Calculated properties

| crystal | space group | case | method | work function φ [eV] |
|---|---|---|---|---|
| CeIr₂Si₂ | I4/mmm | (001) slab, top layer Si, then 2 Ir | r2SCAN | 4.66 |
| Sc2Co12P7 | P-6 | (11-20) surface, ending in Sc (out of Sc2P) over CoP | r2SCAN | 3.74 |
| Nb₆Ni₁₆Si₇ | Fm3̄m | (111) slab, top layer 3 Nb, then 3 Ni | r2SCAN | 4.46 |
| Mg₄Pt₃Au | P4/mmm | (100) slab, top layer Pt (out of Pt₃Au), then 4 Mg | r2SCAN | 3.60 |